Calculated properties

| crystal | case | theory | remark | result |
|---|---|---|---|---|
| the Mo adatom on Si-terminated C11b MoSi2(001) | ideal cut, lowest-energy termination | GGA-PBEsol | the same calculation in r2SCAN missed its lab check on pure metals' adatoms; its lowest form is Mo on Si's site plus Si adatom; this ideal face wouldn't be stable in equilibrium; may not be converged with the cell's size | activation energy for diffusion (formation + migration), stoichiometric crystal at 300 °C 3.29 eV |
| the W adatom on Si/W-terminated C11b WSi2(110) | ideal cut | GGA-PBEsol | the same calculation in r2SCAN missed its lab check on pure metals' adatoms; its lowest form is W on Si's site plus Si adatom; this ideal face wouldn't be stable in equilibrium; may not be converged with the cell's size | activation energy for diffusion along [-110] (formation + migration), stoichiometric crystal at 300 °C 4.06 eV; activation energy for diffusion perpendicular to [-110] (formation + migration), stoichiometric crystal at 300 °C 4.03 eV |